{"compound": "clean Ru(0001)", "system": "band of the symmetric Ti-Cl stretch of Cl bonded to Ru and Ti (mixed with the Ti-Cl stretch of Cl bonded to two Ru and Ti; Ru-Ti stretch of Ti bonded to three Cl and Ru; one mode per cell) at the reacting site after the step TiCl4 → TiCl3* + Cl*, cell area 1.0 nm²", "method": "DFT (PBEsol)", "remark": "not checked against measurements; the product may have lower forms", "infrared intensity per cell for polarization perpendicular to the surface [km/mol]": 5.9}
{"compound": "(101) surface of α-cristobalite SiO2 with 4.9 Q³ silanols/nm²", "system": "band of the O-H stretch of hydrogen-bonded OH bonded to Si (one mode per cell) at the reacting site before the step O-MoCl4* + BEt3 → O-MoEtCl3* + BEt2Cl (earlier: MoCl5 binds at O-H and loses Cl as HCl), cell area 1.6 nm²", "method": "rev-vdW-DF2", "remark": "not checked against measurements", "infrared intensity per cell for polarization perpendicular to the surface [km/mol]": 85}
{"compound": "Si(100)-(2×1):H with one H bonded to each Si of every dimer", "system": "band of the C-C stretch of CH3 bonded to C (the 3rd highest in wavenumber of 3 such; 2 modes per cell) at the reacting site after the step Si-H* + Mo(NtBu)2(NMe2)2 → Si-Mo(NtBu)2(NMe2)* + HNMe2, cell area 1.2 nm²", "method": "r²SCAN+rVV10", "remark": "not checked against measurements; the product may have lower forms", "infrared intensity per cell for polarization perpendicular to the surface [km/mol]": 0.1}
{"compound": "bare Mo(110)", "system": "band of the up-and-down vibration of H bonded to three Mo (mixed with the in-plane vibration of H bonded to three Mo; one mode per cell) at the reacting site after the step NH2* → NH* + H* (earlier: NH2 is adsorbed alone), 1.1 nm² cell", "method": "r²SCAN+rVV10", "remark": "not checked against measurements; the product may have lower forms", "infrared intensity per cell for polarization perpendicular to the surface [km/mol]": 0.9}
{"compound": "(0001) face of beta-Si3N4 carrying 6.0 NH2 sites and 6.0 NH sites per nm²", "system": "band of the symmetric N-H stretch of weakly hydrogen-bonded NH2 bonded to Si (3 modes per cell) at the reacting site before the step N-H* + SiPh(OMe)3 → N-SiPh(OMe)2* + MeOH, cell area 1.5 nm²", "method": "rev-vdW-DF2", "remark": "not checked against measurements", "infrared intensity per cell for polarization perpendicular to the surface [km/mol]": 0.0}
{"compound": "amorphous InGaZnO4 with 6.9 OH per nm²", "system": "band of the bend of OH bonded to In and Zn (the lower in wavenumber of 2 such; one mode per cell) at the reacting site before the step O-H* + O-SiH2(NHtBu)* → (O)2SiH2* + tBuNH2 (earlier: SiH2(NHtBu)2 binds at O-H and loses NHtBu as tBuNH2), 1.2 nm² cell", "method": "DFT (PBEsol)", "remark": "not checked against measurements; one small patch, and a learned potential made the glass; less sure, as it couples to atoms that were held", "infrared intensity per cell for polarization perpendicular to the surface [km/mol]": 14}
{"compound": "clean Si0.25Ge0.75(001)-(2×1) surface", "system": "band of the Si-P stretch of PH2 bonded to Si (mixed with the motion of the slab's own bonds; one mode per cell) at the reacting site after the step PH3(g) → PH2* + H* (at the two atoms of one dimer (bare Si and bare Si)), cell area 2.5 nm²", "method": "DFT (PBEsol)", "remark": "not checked against measurements; the product may have lower forms; rough, from few k-points", "in-plane infrared intensity Ix + Iy per cell [km/mol]": 5.9}
{"compound": "(111) face of germanium with one hydrogen atom chemisorbed on each outermost atom", "system": "band of the Ge-H stretch of GeH bonded to three Ge (5 modes per cell) at the reacting site before the step Ge-H* + MoO2Cl2 → Ge-MoO2Cl* + HCl, cell area 1.2 nm²", "method": "DFT (PBEsol)", "remark": "not checked against measurements", "infrared intensity per cell for polarization perpendicular to the surface [km/mol]": 110}
{"compound": "pristine GaN(10-10)", "system": "band of the rock of CH3 bonded to N (the 2nd highest in wavenumber of 3 such; one mode per cell) at the reacting site after the step SiMe3(NMe2) → SiMe3* + NMe2*, cell area 1.0 nm²", "method": "DFT (PBEsol)", "remark": "not checked against measurements; the product may have lower forms; rough, from few k-points", "in-plane infrared intensity Ix + Iy per cell [km/mol]": 0.1}
{"compound": "hydroxylated monoclinic HfO2(-111), with 2.3 terminal OH and 2.3 bridging OH per nm²", "system": "band of the O-H stretch of hydrogen-bonded OH bonded to two Hf (one mode per cell) at the reacting site after the step OH* + MeSO3H → O3SMe* + H2O, 1.3 nm² cell", "method": "rev-vdW-DF2", "remark": "not checked against measurements; the product may have lower forms", "infrared intensity per cell for polarization perpendicular to the surface [km/mol]": 76}